{"formula": "CaBe2Ge2-type GdIr2Si2", "case": "(102) slab", "xc": "r2SCAN+rVV10", "surface energy [J/m²]": 2.16}
{"formula": "columbite-type MgNb2O6", "xc": "r2SCAN meta-GGA", "static permittivity": 21.7, "experiment": "static permittivity = 21.4 (ceramic, at microwave frequencies)"}
{"formula": "LaNb3O9", "sg": "C2/m, #12", "case": "(31-1) slab", "xc": "r2SCAN+rVV10", "surface energy [J/m²]": 1.07}
{"formula": "KSrBi2O6", "sg": "I-42m", "xc": "r2SCAN meta-GGA", "net moment [μB per atom]": 0.00}
{"formula": "Ag5Mg6Tl", "sg": "P4/mmm, #123", "xc": "r2SCAN meta-GGA", "energy of formation [eV per atom]": -0.18}
{"formula": "zinc-blende ZnS", "sg": "F-43m", "xc": "r2SCAN, quasi-harmonic to first order", "mean linear thermal expansion at 300 K by r2SCAN [10⁻⁶/K]": 7.1, "mean linear thermal expansion from 300 to 1000 K by r2SCAN [10⁻⁶/K]": 8.0, "mean Grüneisen parameter at 300 K by r2SCAN": 0.87, "thermal pressure coefficient at 300 K by r2SCAN [MPa/K]": 1.65, "experiment": "linear thermal expansion coefficient = 6.2 10⁻⁶/K (zincblende, 300 K), Grüneisen parameter = -0.14 (zincblende, low-temperature limit, from thermal expansion)"}
{"formula": "Ba2InSbSe5", "sg": "Cmc21, #36", "xc": "an independent-particle absorption spectrum (r2SCAN+rVV10, shifted to HSE06's gap)", "computed height of the onset of absorption above the band gap [eV]": 0.73, "birefringence at 589 nm": 0.393, "refractive index at 589 nm": 3.26}
{"formula": "OSc4", "sg": "Cmm2, #35", "case": "gap: HSE06, wavelength: 193, period: 100, width: 30, height: 150", "xc": "r2SCAN, with independent particles", "film's refractive index n at 193 nm": 1.56, "film's extinction coefficient k at 193 nm": 1.42}
{"formula": "B4Co5Y2", "sg": "Fmmm, #69", "xc": "r2SCAN meta-GGA", "shear modulus [GPa]": 108, "Young's modulus [GPa]": 273}
{"formula": "CoN4Ti6", "sg": "Cmcm, #63", "xc": "r2SCAN+rVV10, from the optical spectrum", "plasma energy of the free electrons [eV]": 3.23}
{"formula": "Ag2GeS3SeZn", "sg": "Cm, #8", "xc": "r2SCAN meta-GGA", "lattice thermal conductivity in its best direction at 300 K by the Boltzmann equation in r2SCAN [W/(m K)]": 1.09}
{"formula": "GeS6Si2", "sg": "C2/c, #15", "xc": "r2SCAN+rVV10", "lattice thermal conductivity in its best direction at 300 K by the Boltzmann equation in r2SCAN [W/(m K)]": 4.21}
{"formula": "La6Si2Zn", "sg": "P-62m, #189", "case": "(10-10) slab", "xc": "r2SCAN meta-GGA", "surface energy [J/m²]": 0.82}
{"formula": "CuCdAlTe3", "sg": "C2221", "case": "temperature: 300", "xc": "Boltzmann equation in r2SCAN", "mean lattice thermal conductivity in r2SCAN at 300 K [W/(m K)]": 4.32, "lattice thermal conductivity in its worst direction at 300 K by the Boltzmann equation in r2SCAN [W/(m K)]": 3.43, "ratio of the best direction's lattice thermal conductivity to the worst's at 300 K by the Boltzmann equation in r2SCAN": 1.43, "mean width of the phonons, as a share of their frequency, at 300 K by the Boltzmann equation in r2SCAN [%]": 1.38, "share of the lattice thermal conductivity that is tunnelling between modes at 300 K by the Boltzmann equation in r2SCAN [%]": 2.18}
{"formula": "rock-salt SY", "sg": "Fm-3m, #225", "xc": "r2SCAN meta-GGA", "spread of the superconducting gap over the Fermi surface in r2SCAN, with any correction for spin-orbit coupling [%]": 62, "London penetration depth without defects in r2SCAN, with any correction for spin-orbit coupling [nm]": 37, "coherence length without defects in r2SCAN, with any correction for spin-orbit coupling [nm]": 165, "product of λ and the phonons' mean square energy in r2SCAN, with any correction for spin-orbit coupling [meV²]": 235, "logarithmic mean energy of the phonons that couple in r2SCAN, with any correction for spin-orbit coupling [meV]": 14.6}
{"formula": "Cu2ZnSiTeS3", "sg": "Pmn21", "xc": "r2SCAN meta-GGA", "net moment [μB per atom]": 0.00}